Computed values

ZrHf2Nb2N5 (space group Imm2) by r²SCAN → DOS within ~0.4 eV of EF 0.376 states/eV per atom
SrEuSi3Ge (space group Imm2) by r²SCAN → DOS within ~0.4 eV of EF 0.921 states/eV per atom, spin polarization around the Fermi energy 72.82 %, largest atomic spin magnetic moment 6.449 Bohr magnetons
MgTiB4 (space group P6/mmm), C substituting for B, 6.25% C doping by GGA-PBE → DOS within ~0.4 eV of EF 0.186 states/eV per atom
Ti2Se3Te (space group P3m1), I substituting for Se (site 3 of 3), substituted fraction x = 1/12 by r2SCAN+rVV10 (remark: doubtful) → DOS within ~0.4 eV of EF 0.449 states/eV per atom
MoReS2Te2 (space group Imm2), P substituting for S (next to 2 Mo and 1 Re), substituted fraction x = 1/8 by r²SCAN → DOS within ~0.4 eV of EF 0.451 states/eV per atom
Sn4Bi2Se7 (space group C2/m), Sb substituting for Sn (site 2 of 2), 12.5% Sb doping by r²SCAN → DOS within ~0.4 eV of EF 0.157 states/eV per atom
Pt10AuAlP2 (space group Pmmm), neutral Au on the Pt site (11-fold site), periodic cell with 28 atoms by GGA-PBE (remark: doubtful) → DOS within ~0.4 eV of EF 0.402 states/eV per atom
RuIn2 (space group Fddd), neutral Ru vacancy, 24-atom cell by GGA-PBEsol → DOS within ~0.4 eV of EF 0.318 states/eV per atom
TiRuNiAl (space group P4mm) by GGA-PBEsol → DOS within ~0.4 eV of EF 0.462 states/eV per atom
Ru3Ga4 (space group P-1), neutral vacancy on the Ga sublattice (7-fold site), periodic cell with 35 atoms by GGA-PBE → DOS within ~0.4 eV of EF 0.728 states/eV per atom
Zr (space group Cmcm), -1.5% biaxial strain in the (10-10) plane by AM05 → DOS within ~0.4 eV of EF 1.076 states/eV per atom
In2GaSb3 (space group P3m1) by GGA-PBEsol (remark: doubtful) → DOS within ~0.4 eV of EF 0.057 states/eV per atom